Calculated properties

compound & symmetry & system & theory & remark & isotropic ⁹¹Zr hyperfine coupling a [MHz] \\
\hline
monoclinic zirconia & - & La substituting for Zr next to Ga substituting for Zr, charge -1, spin 1/2, about C1 symmetry, nucleus: Zr with 7 O at 2.07 to 2.22 Å, 2.18 Å from the atom with the most spin & PBEsol on HSE06 geometries & this charge is never the stable one; the isotropic part is numerically unsure by about 3 MHz; the isotropic part lacks core polarization & 5.31 \\
HfZrO4 & Pc & Sc on Hf's site next to Ta on Hf's site, polar orthorhombic phase, Hf and Zr in alternate (001) planes, charge +1, spin 1/2, about C1 symmetry, nucleus: Zr with 7 O at 2.02 to 2.27 Å, 2.27 Å from the atom with the most spin & PBEsol on HSE06 geometries & the isotropic part is numerically unsure by about 3 MHz; the isotropic part lacks core polarization & 4.82 \\
aluminum nitride & - & Zr substituting for Al next to O substituting for N, charge -1, spin 1/2, about Cs symmetry, nucleus: Zr with 1 O at 2.11 Å and 4 N at 2.11 to 2.80 Å, part of the defect and with the most spin & DFT-HSE06 & hardly checked against measurements for such a metal; much of the isotropic part may be the PAW potential's error; the isotropic part is numerically unsure by about 3 MHz; the orbital term is left out, and may be large; the isotropic part lacks core polarization & 28.7 \\
monoclinic hafnium oxide & - & Zr substituting for Hf next to Sc substituting for Hf, charge 0, spin 1/2, about C1 symmetry, nucleus: Zr with 7 O at 2.02 to 2.28 Å, part of the defect, 3.77 Å from the atom with the most spin & PBEsol on HSE06 geometries & the isotropic part is numerically unsure by about 3 MHz; the isotropic part lacks core polarization & 1.24 \\